With r2SCAN+rVV10, we obtain for TlSi3As3 (space group Pbam) a mean Bader basin volume (Tl) of 30.9 Å³, a mean Bader basin volume (Si) of 15.6 Å³ and a mean Bader basin volume (As) of 31.3 Å³.
Calculations on Ti2LaSrO6 (space group Pc) with r2SCAN+U yield a volume of 12.2 Å³ per atom.
With r2SCAN, we obtain for Sn2UNa3S6 (space group C2/m) a formation energy of -1.21 eV per atom.
With r2SCAN+rVV10, we obtain for BiIn2Y (space group P4/mmm) a formation energy of -0.48 eV per atom.